r²SCAN predicts that Al₅Mn₅Li₂ (P4/mmm, No. 123) has an atomic volume of 14.4 Å3/atom. r2SCAN+rVV10 predicts that ZrBiKS₄ (P-1, No. 2) has an atomic volume of 28.0 Å3/atom. GGA-PBE predicts that Sr3BrCl2F3 (C2/m) has an atomic volume of 21.2 Å3/atom. r²SCAN predicts that Cr₃SiN (Cmcm, No. 63) has an atomic volume of 11.2 Å3/atom. r²SCAN predicts that YbSbO4 (P2/c) has an atomic volume of 12.5 Å3/atom. r2SCAN+rVV10 gives elpasolite ScKCs₂Cl₆ an atomic volume of 31.5 Å3/atom. r2SCAN+U gives NiKCs₂F₆ (Fm-3m, No. 225) an atomic volume of 18.0 Å3/atom. GGA-PBE predicts that ZnIr₂V (Fm-3m, No. 225) has an atomic volume of 13.9 Å3/atom.